PBEsol run on WO2 (P2_1/c) finished: density of states within about 0.4 eV of the Fermi level = 0.217 states/eV per atom
r2SCAN run on CoZrAs (P-42m) finished: density of states within about 0.4 eV of the Fermi level = 0.472 states/eV per atom, energy relative to the F-43m order = 461.8 meV/atom
PBE run on Ge2Pb5C5 (P3m1) finished: density of states within about 0.4 eV of the Fermi level = 0.377 states/eV per atom
optB88-vdW run on ordered Ta0.25Nb0.75Se2 (P2/m) finished: density of states within about 0.4 eV of the Fermi level = 0.656 states/eV per atom